Simulation summary

With r²SCAN+rVV10+SOC, we obtain for orthorhombic Cu$_2$ZnSiS$_4$ (remark: doubtful: it includes the strain energy of another functional's geometry) an energy of formation of -0.73 eV/atom. Calculations on Ni1 Pd2 Sn1 (#225) with LAK yield an energy of formation of -0.20 eV/atom. Calculations on Ge2 Ru3 (#164) with RPA@r²SCAN (remark: doubtful: it includes the strain energy of another functional's geometry) yield an energy of formation of 0.07 eV/atom. Calculations on C1 O2 (#5) with LDA (remark: doubtful: it includes the strain energy of another functional's geometry) yield an energy of formation of -1.20 eV/atom. Calculations on ordered AgBS$_{1.5}$Se$_{0.5}$ (#5) with r²SCAN yield an energy of formation of -0.29 eV/atom. Calculations on B3 N1 P2 (#156) with r²SCAN yield an energy of formation of -0.34 eV/atom. Calculations on Be1 K1 Sb1 (#194) with PET-OMAD-S+D3(BJ) (machine-learned potential) yield an energy of formation of -0.22 eV/atom. With GGA-PBEsol, we obtain for Al2 Au1 Ba1 Pt1 (#107) an energy of formation of -0.76 eV/atom. With HSE, we obtain for Ta4NiAl (I422) an energy of formation of -0.20 eV/atom. With r²SCAN, we obtain for F3 I1 Sn2 (#63) an energy of formation of -1.99 eV/atom. Calculations on Mo2 Si6 Zr1 (#21) with PET-MAD-S 1.6 (machine-learned potential) yield an energy of formation of -0.40 eV/atom. With r²SCAN, we obtain for Fe3 P1 Pd1 (#221) an energy of formation of 0.35 eV/atom. Calculations on NbTa2VC2 (Pm) with HSE (remark: doubtful: it includes the strain energy of another functional's geometry) yield an energy of formation of -0.67 eV/atom. Calculations on Cu1 Nd2 Pt1 (#38) with PET-OMat-S (machine-learned potential) yield an energy of formation of -0.69 eV/atom. Calculations on Br2 H3 I1 Se3 Th3 (#8) with rVV10 yield an energy of formation of -1.48 eV/atom. Calculations on Ga3AlN2P2 (Amm2) with r²SCAN yield an energy of formation of -0.47 eV/atom.